Simulation summary

Crystal, Case, Method, Remark, "Log10 of the net rate per site in s⁻¹, ignoring competing reactions (150 °C)", "Log10 of the net rate per site in s⁻¹, ignoring competing reactions (250 °C)", "Log10 of the net rate per site in s⁻¹, ignoring competing reactions (350 °C)"
amorphous HfO2 film surface with an areal OH density of 6.7/nm², "reaction O-H* + GaMe3 → O-GaMe2* + CH4 (GaMe3 = trimethylgallium) at a full inhibitor layer of butanethiol (bound by BuSH + OH* → C4H9S* + H2O; 3.3 per nm²), surface cell area 1.19 nm², p = 10 Pa", transition-state theory on rev-vdW-DF2//r2SCAN+rVV10, not checked against measurements; one patch of a glass that a learned potential made; with estimated vibrations, -6.7, -5.9, -5.4